First-principles data

[r²SCAN+rVV10] monoclinic GdCu₂I₅ [C2/c]: site magnetic moment (max.) = 7.00 μB, μ0M = 0.30 T, energy of the lowest non-ferromagnetic order relative to the ferromagnetic state = 0.0 meV per magnetic atom
[r²SCAN+rVV10] orthorhombic TaO₂Cl₂ [Cmmm]: formation energy per atom = -2.17 eV per atom